Simulation summary

crystal & case & method & O–Si distance of closest approach in the simulation cell [Å] & minimum Si–Si distance reached in the cell [Å] \\
\hline
Si$_{2}$N$_{2}$O & nitrogen recoil atom, Si2N2O-type structure (a > b > c), 3 Si neighbours, 200 atoms, 0 K, knock-on launched ≈3° from one of its bond directions, towards that neighbour, 3° off the nearest bonded-neighbour direction, 167° to the c axis, 0.1 Å impact parameter with the Si atom 1.7 Å ahead, single 74 eV recoil & r2SCAN molecular dynamics & 1.40 & 1.83 \\